DFT results

Task: estimate the hybrid DFT (HSE06) result for gold on the silicon site (AuSi) in alpha-quartz silicon dioxide (space group P3221) (charge +1, spin 1, about C1 symmetry, nucleus: O with 2 Si at 1.59 to 1.63 Å, 4.06 Å from the atom with the most spin).
Answer: isotropic ¹⁷O hyperfine coupling a -1.97 MHz, axial ¹⁷O hyperfine coupling b (A∥ = a + 2b) -4.81 MHz, quadrupole coupling eQVzz/h of ¹⁷O -4.72 MHz, field-gradient asymmetry η 0.15, net spin on the atom (in its Voronoi cell) 0.052 electrons and net s spin on the atom (in its PAW sphere) 0.001 electrons